Computed values

CoTeO (space group P4/nmm, #129); LDA; density of states within about 0.4 eV of the Fermi level: 0.734 states/eV per atom
CoNi4Cu4In3 (space group P3m1), at 3 GPa; SCAN+rVV10; density of states within about 0.4 eV of the Fermi level: 0.480 states/eV per atom; spin polarisation near the Fermi level: -15.17 %; largest spin moment on one atom: 1.968 μB
HgInGa$_{4}$S$_{8}$ (space group P$\bar{4}$2m, #111); HSE06; density of states within about 0.4 eV of the Fermi level: 0.167 states/eV per atom
ZrTi3B2 (space group P-1), -1.5% biaxial strain in the (100) plane; r²SCAN+D3(BJ)-ATM; density of states within about 0.4 eV of the Fermi level: 0.664 states/eV per atom; energy relative to the unstrained cell: 6.811 meV/atom; mean in-plane stress, positive in tension: -5.376 GPa
TaNb$_{5}$C$_{3}$Te$_{6}$ (space group Cm, #8); BEEF-vdW; density of states within about 0.4 eV of the Fermi level: 0.374 states/eV per atom
TaAu3 (space group Pmmn); HSE06; density of states within about 0.4 eV of the Fermi level: 0.262 states/eV per atom; shear modulus (Hill average): 67.51 GPa; Young's modulus (Hill average): 181.7 GPa; Poisson's ratio (Hill average): 0.346; longitudinal speed of sound in a polycrystal: 3.917 km/s; transverse speed of sound in a polycrystal: 1.902 km/s
MnCoNi2 (space group Pmmm), -0.75% biaxial strain in the (001) plane; LDA; density of states within about 0.4 eV of the Fermi level: 1.383 states/eV per atom; largest spin moment on one atom: 2.489 μB
HfTa$_{2}$Pt$_{2}$S$_{10}$ (space group C2/m, #12), at 4.5 GPa; r²SCAN+D3(BJ); density of states within about 0.4 eV of the Fermi level: 0.282 states/eV per atom
GeIn$_{4}$STe$_{6}$ (space group P$\bar{3}$m1, #164), -1% biaxial strain in the (0001) plane; WC; density of states within about 0.4 eV of the Fermi level: 0.342 states/eV per atom
Ni$_{5}$In$_{2}$ (space group Cccm, #66), -1.5% biaxial strain in the (001) plane; HSE06; density of states within about 0.4 eV of the Fermi level: 0.412 states/eV per atom; energy relative to the unstrained cell: 4.772 meV/atom; mean in-plane stress, positive in tension: -3.811 GPa
Ta2MoWSi2C6 (space group Cm); vdW-DF-cx; density of states within about 0.4 eV of the Fermi level: 0.423 states/eV per atom
CuVO3 (space group Im-3), -0.8% biaxial strain in the (111) plane; r²SCAN-L; density of states within about 0.4 eV of the Fermi level: 0.539 states/eV per atom
Y$_{2}$ScZn$_{6}$Al$_{6}$ (space group Fmmm, #69), +2.4% uniaxial strain along [001], other dimensions held; r2SCAN; density of states within about 0.4 eV of the Fermi level: 0.273 states/eV per atom; energy relative to the unstrained cell: 5.209 meV/atom; uniaxial stress, positive in tension: 3.569 GPa
Sr2AgHgBi2 (space group P3m1), -1.5% biaxial strain in the (0001) plane; r²SCAN+rVV10+SOC; density of states within about 0.4 eV of the Fermi level: 0.227 states/eV per atom
MnGe (space group P6/mmm, #191), no spin; MVS; density of states within about 0.4 eV of the Fermi level: 1.457 states/eV per atom
BaAg$_{2}$ (space group Cmmm, #65); rVV10; density of states within about 0.4 eV of the Fermi level: 0.440 states/eV per atom